Simulation summary

Within HSE06+rVV10 on r2SCAN+rVV10 geometries, single Zr atom on freestanding pristine hexagonal bilayer SiO2 (remark: not checked against measurements; assumes that the spin changes freely) is found to have an energy barrier for passing through the monolayer from its lowest-energy site of 2.43 eV.
Within r2SCAN+rVV10, one Rh atom on defect-free freestanding single-layer 1T-PtSe2 (remark: not checked against measurements; may not be converged) is found to have an energy barrier for passing through the monolayer from its lowest-energy site of 1.58 eV.
Within RPBE on r2SCAN+rVV10 geometries, Cr single atom + V_S(top) + V_S(bottom), nearest pair, in free-standing 1T-PtS2 monolayer (remark: not checked against measurements; may not be converged; the empty opening is metastable; the highest hop lies on one face, not in the crossing; leaving the opening costs more; a lower state that displaces an atom of the sheet isn't counted) is found to have an energy barrier for passing through the monolayer from its lowest-energy site of 0.77 eV.
Within HSE06+rVV10 on r2SCAN+rVV10 geometries, an isolated Rh atom on suspended single-layer h-BN containing a hexavacancy whose 6 edge atoms are each passivated by one H (remark: not checked against measurements; leaving the opening costs more) is found to have an energy barrier for passing through the monolayer from its lowest-energy site of 0.69 eV.